Simulation summary

| crystal | space group | functional | remark | result |
|---|---|---|---|---|
| MnNi4Cu3 | P2/c | DFT-r2SCAN | - | average partial charge on manganese by Bader partitioning 0.69 e; average partial charge on nickel by Bader partitioning -0.12 e; average partial charge on copper by Bader partitioning -0.07 e |
| orthorhombic Na2LiVS4 | #31 | r2SCAN shifted to the HSE06 gap | - | calculated onset–gap separation (E_onset − E_gap) 0.21 eV; direct absorption onset at α = 10 μm⁻¹ 2.67 eV; α_direct at λ = 589 nm 0.00 per μm; theoretical maximum power conversion efficiency of a 0.5 μm thick solar cell from direct absorption 13.5 % |
| tetragonal YAuTe2 | #113 | DFT-HSE06 | - | calculated band gap 0.85 eV |
| MnNi14Zn | Amm2 | DFT-r2SCAN | - | manganese electric field gradient (Vzz) 1.96 ×10²¹ V/m²; (Vxx − Vyy)/Vzz at the Mn site 0.24; Mn quadrupolar coupling magnitude 15.6 MHz; frequency of the uppermost Mn NQR line 4.64 MHz; zinc electric field gradient (Vzz) 0.47 ×10²¹ V/m²; (Vxx − Vyy)/Vzz at the Zn site 0.79 |
| EuAs2O6 | P-31m | DFT-r2SCAN | - | ratio of absorption cross-section to particle volume for a small sphere suspended in water at wavelengths of 400 to 700 nm 0.61 μm²/μm³; ratio of absorption cross-section to particle volume for a small sphere suspended in water at wavelengths of 700 to 1350 nm 6.2 μm²/μm³ |
| monoclinic LaRh2Bi2 | #11 | DFT-r2SCAN | elastically unstable | mass density 10.7 g/cm³ |
| orthorhombic Ti3Ta3Ge4 | #38 | DFT-r2SCAN | - | plasma frequency 2.89 eV; rms band velocity at the Fermi level 3.93 ×10⁵ m/s; bulk resistivity × electron mean free path 25.0 ×10⁻¹⁶ Ω m²; plasma frequency along the direction where it is lowest 2.71 eV; maximum plasma energy ħω_p 3.10 eV; ρλ along the most favorable axis 20.6 ×10⁻¹⁶ Ω m² |
| monoclinic ordered Cs0.5Na0.5RuO4 | #12 | DFT-r2SCAN | - | largest local spin moment inside an integration sphere 0.36 μB |
| monoclinic NaHg2F8 | #12 | r2SCAN+rVV10 | - | calculated Eg^SOC 0.00 eV |
| tetragonal Ta4NiAs | #97 | DFT-r2SCAN | - | Im ε_inter at ħω = 0.5 eV 33; Im ε_inter at ħω = 0.75 eV 50; Im ε_inter at ħω = 1 eV 39; Im ε_inter at ħω = 1.25 eV 37; Im ε_inter at ħω = 1.5 eV 28; Im ε_inter at ħω = 2 eV 19 |
| monoclinic C6H2N3O7Tl | #14 | r2SCAN+rVV10 | - | conduction-band effective mass normal to the (001) plane 3.0 m0; electron mass parallel to the b-axis 5.1 m0; electron effective mass me* along the a direction 5.9 m0 |
| monoclinic B6N6H10 | #15 | r2SCAN+rVV10 | - | occupation n_2p per B atom 1.6; occupied B 2p band center relative to the valence band maximum -3.29 eV; occupation n_2p per N atom 4.2; occupied N 2p band center relative to the valence band maximum -4.08 eV; occupation n_1s per H atom 0.7; occupied H 1s band center relative to the valence band maximum -4.08 eV |